At the HSE06 hybrid DFT level, the Ba-W pair (Ba_Hf–W_Hf) in monoclinic hafnium oxide (charge -1, spin 1/2, about C1 symmetry, nucleus: Hf with 7 O at 2.04 to 2.30 Å, 3.4 Å from the atom with the most spin) shows a spin density integrated over the atom's Voronoi cell of 0.005 electrons, a Ns↑ − Ns↓ in the atom's PAW sphere of 0.001 electrons, a p-orbital spin population in the atom's PAW sphere of 0.001 electrons and a Nd↑ − Nd↓ in the atom's PAW sphere of 0.004 electrons.
According to a collision-limit estimate on ωB97M(2)//PBE0-D3(BJ), the gas-phase reaction Hf(iBu)(OMe)3 → Hf(OMe)3 + iBu (remark: not checked against measurements) has a maximum possible log10 k∞ at 200 °C, k∞ in s⁻¹ of -13.4, a maximum possible log10 k∞ at 300 °C, k∞ in s⁻¹ of -7.3 and a maximum possible log10 k∞ at 400 °C, k∞ in s⁻¹ of -3.1.
At the r²SCAN with a full core hole level, an O atom (neighbours Zn at 2.03 Å (which has 4 O), In at 2.10 Å (5 O), Zn at 2.17 Å (5 O), In at 2.17 Å (6 O); 3.36 Å from the defect) at an O vacancy (charge 0; the missing O was bonded to 2 In and 2 Zn; nearest metals Zn at 1.4 Å, In at 1.8 Å, Zn at 1.9 Å, In at 2.5 Å and In at 3.5 Å) in amorphous oxide with a metal composition of In:Ga:Zn = 2:1:3 (remark: such values missed their lab check; a learned potential made the glass) shows a defect-induced shift of the same atom's O K-edge onset of -0.41 eV and a change in oxygen K-edge X-ray absorption centroid energy from that of the same atom without the defect of 0.11 eV.
At the optB86b-vdW on r²SCAN geometries level, Pd_i migration in tungsten (Pm-3n) (remark: not checked against measurements; activation energies built on it missed their lab check) shows an Em (3D) of 0.42 eV.
At the HSE06 on r²SCAN geometries level, a Ga atom (bonded to 4 O; 2.98 Å from the defect) at an O vacancy (charge +2; the missing O was bonded to 2 Ga and 1 Zn; nearest metals Zn at 1.8 Å, Ga at 2.0 Å, Ga at 2.4 Å, Ga at 3.0 Å and Zn at 3.2 Å) in amorphous ternary oxide containing gallium and zinc in a mole ratio of 1 to 1 (remark: such values missed their lab check; a learned potential made the glass) shows a C_Q(⁷¹Ga) of 17.5 MHz.
At the HISS + one-dimensional multiphonon theory with HSE06 coupling level, C on O's site in hexagonal La2O3 (P-3m1) (net spin 2 μB at charge 0 and 1 μB at charge -1) (remark: the carrier changes its orbital on the way; such values missed their lab check badly, and real capture can be far faster) shows an electron capture cross-section σn at 300 K via direct multiphonon emission, defect charge q = 0 before capture of 1.5e-23 cm².
At the DFT (PBEsol) level, the band of the Si-O stretch of OH bonded to Si (mixed with the motion of the slab's own bonds; the lower in wavenumber of 2 such; one mode per cell) at the reacting site after the step O-H* + SiH3(NiPr2) → O-SiH3* + HNiPr2 on α-cristobalite SiO2(101) with 4.9 single silanols per nm² (1.6 nm² cell) (remark: such values missed their lab check in r2SCAN+rVV10; another conformer than in r2SCAN+rVV10; the product may have lower forms) shows a ν̃_harm of 930 1/cm.
According to HSE06//r²SCAN+rVV10, the removal of one surface atom as H2O(g) on bare m-ZrO2(001) + 5.6 HCl(ads)/nm² in a rearranged geometry (surface unit cell of 1.07 nm²) (remark: not checked against measurements; a rebuilt layer, which a real surface needn't reach; an upper bound) has a ΔE_rem (minimum over sites found, any ligands supplied by the surface) of 1.39 eV.
According to transition-state theory on r²SCAN+rVV10, the reaction Si-H + H2 → Si-H + H2 of one molecule with one Si-H bond in a-SiCN:H with 21 at.% H (modeled as Si46N32C26H28) (single typical site, bond length 1.49 Å, target Si coordination: 1 H, 1 N, 2 C, leaving H coordination: 1 Si) (remark: not checked against measurements; the glass is a bond-switching model; other bonds change too; no tunnelling or back reaction) has a base-10 logarithm of the ZPE-inclusive rate prefactor in s⁻¹ at 25 °C of 12.4, a base-10 logarithm of the ZPE-inclusive rate prefactor in s⁻¹ at 400 °C of 12.0 and a base-10 logarithm of the ZPE-inclusive rate prefactor in s⁻¹ at 900 °C of 11.8.
According to DD-PBE0 on HSE06 geometries, the Si-vacancy pair (Si_Al–Va_Al) in aluminum nitride (charge -1, spin 1/2, about C1 symmetry, nucleus: Al with 4 N at 1.87 to 1.90 Å, 1.87 Å from the atom with the most spin, the higher in isotropic coupling's size of 2 such) has an aluminum-27 nuclear quadrupole coupling eQV_zz/h of 4.07 MHz and a spin density integrated over the atom's Voronoi cell of 0.000 electrons.
According to ωB97X-D3(BJ), the abstraction IrF6(g) + GeH3(g) → IrF5(g) + GeH3F(g) has a r(Ir–F) of the reacting bond in the first reactant of 1.83 Å, a first-reactant Mayer bond order for the Ir–F bond that undergoes reaction of 0.96 and a Hirshfeld partial charge on the Ir atom of the first reactant of 0.87 e.
At the optB86b-vdW on r²SCAN geometries level, vacancy-mediated migration of Mo in titanium monosilicide (Pnma) (on the Ti site, paired with a V_Ti, axes b < c < a) (remark: not checked against measurements) shows a vacancy–solute binding energy, positive for attraction of 0.26 eV.
According to RPBE on r²SCAN geometries, phosphorus interstitial in amorphous Ru72B28 (optimized from starting points in the largest free-volume pockets, avg. over sites) (remark: not checked against measurements; a learned potential made the glass) has a heat of solution relative to bulk P of -0.73 eV.
According to PBEsol ΔSCF on r²SCAN+rVV10 geometries, a C atom (in C16H40N4Ta, which has no bond to the surface; bonded to 2 H, N and C; one of 6 alike) of reacted Ta(NtBu)(NEt2)3 (turned into C16H40N4Ta (with H from the slab, with no bond to the surface)) on ruthenium (0001) bearing a complete H adlayer in the fcc positions (0.63 nm⁻² coverage) (remark: its lab check passed, but had no case like this; other products may be lower; the hole is probably overscreened in this small cell; a charge-transfer final state, so the main line may lie higher) has a C 1s core-level binding energy relative to EF (calibrated against one experimental peak) of 286.91 eV.
At the ωB97X-D3(BJ) level, the transition state of the gas-phase ligand exchange WO(CH3)3Cl + Al(CH3)3 → WO(CH3)4 + Al(CH3)2Cl (singlet path) shows a modulus of the imaginary frequency ω‡ of 64 1/cm, an additional inter-reactant O–Al bond distance of 1.76 Å, an O-Al Mayer bond order (extra bond between the reactants) of 0.89 and a sum of Hirshfeld charges on the atoms of the first reactant of -0.16 e.
According to r²SCAN with semicore states, an O atom (bonded to 4 In at 2.12 to 2.28 Å) (the higher in coupling of 2 such) in In2O3 (amorphous) (sample 7, generated by quenching, no defect introduced) (remark: such values missed their lab check; a learned potential made the glass) has a ¹⁷O quadrupolar coupling constant C_Q of 2.23 MHz.
At the CCSD(T)//ωB97X-D3(BJ) level, the gas-phase dissociative electron attachment e⁻ + Ti(OEt)2 → Ti(OEt) + OEt⁻ (remark: not checked against measurements; a ground state's spin is unsure) shows a thermodynamic energy threshold E_thr at 0 K of 3.62 eV.
According to LAK with a full core hole on r²SCAN geometries, an O atom (of a hydroxyl; neighbours Ga at 1.87 Å (which has 4 O), Ga at 1.96 Å (6 O); H at 0.976 Å; 0.98 Å from the defect) at interstitial H (charge +1; as a hydroxyl; nearest metals Ga at 2.4 Å, Ga at 2.5 Å, In at 3.0 Å, Ga at 3.2 Å and Ga at 3.3 Å) in amorphous ternary oxide containing indium and gallium in a mole ratio of 1 to 2 (spectrum broadened by 1 eV, photon energies calibrated using the experimental ZnO peak) (remark: such values missed their lab check; a learned potential made the glass; includes a lasting rearrangement of the glass) has a X-ray absorption onset E_onset at the O K edge (0.25 Mb criterion) of 534.31 eV, a normalized first moment of the O K-edge XAS spectrum over 528–548 eV of 539.59 eV and an E_peak of the O K-edge absorption (single peak) of 537.6 eV.
At the rev-vdW-DF2 level, subsurface interstitial F under the Si-terminated hexagonal MoSi2(10-11) surface (F areal density 1.4 nm⁻², energetically preferred site in the top 2.15 Å of the solid) shows a Δr_max (host atoms) of 0.97 Å and a host deformation energy of 2.88 eV.
According to r²SCAN ΔSCF, an O atom (neighbours In at 2.12 Å (which has 5 O), In at 2.15 Å (5 O), In at 2.21 Å (5 O), In at 2.58 Å (7 O)) in amorphous ternary oxide containing indium and gallium in a mole ratio of 3 to 1 (sample 5, generated by quenching, no defect introduced) (remark: not checked against measurements; a learned potential made the glass) has a XPS chemical shift ΔEb of the O 1s level relative to its mean in the defect-free film of -0.56 eV.
At the r²SCAN+rVV10 level, SiF4 on the bare copper (100) surface (associative (non-dissociative) adsorption at 0.99 nm⁻²) shows a closest nonbonded contact between adsorbate F and surface Cu of 2.96 Å and a largest Δd(Si-F) on adsorption of 0.004 Å.
At the DFT (PBEsol) level, Cl on Si's site near Si on Ti's site in TiSi2 (Fddd) (with a the shortest axis and c the longest) (remark: not checked against measurements) shows a formation energy relative to that of off-center Cl on Ti's site of -0.65 eV.
According to RPBE on r²SCAN+rVV10 geometries, a zero-bias (short-circuit) capacitor with Rh(110) contacts on both sides of a P21/c ZrO2(001) layer (8-cation-layer film on the polar-phase lattice, 2-fold axis a parallel to the polar phase's long axis, fcc Rh coherently strained to the film, sharp interfaces, monodomain) (remark: not checked against measurements) has a through-thickness electric field in the film (absolute value) of 0.0 MV/cm.
At the DFT (PBEsol) level, interstitial Br in cubic BAs (F-43m) (in the lowest form on its migration path) (remark: not checked against measurements) shows a relaxation volume of the defect with charge +1, electron chemical potential at the VBM of 28.0 Å^3 and a relaxation volume (charge state +1, electron reservoir at the CBM) of 26.9 Å^3.